DFT results

Compound & System & Functional & Remark & Result \\
\hline
Ge(110) with one H bonded to every outermost Ge atom & etch step (*Ge)(*GeH)GeI2 + I2(g) → (*Ge)GeI3 + *GeHI (I2 breaking the Ge-Ge chain bond; once the site has reacted with 1 HI), A = 1.36 nm² per surface cell & RPBE//r2SCAN+rVV10 & not checked against measurements; other bonds change too & reaction energy (from the separated reactants to the product) -1.05 eV \\
the reaction Al(CH3)3* + CuI* → Al(CH3)3I* + Cu* on Al/Cu-terminated η2-CuAl(001) (axes b < c < a) & - & r2SCAN+rVV10//rev-vdW-DF2 & this method puts whole depositions too far uphill & reaction energy (each species adsorbed separately) 1.03 eV \\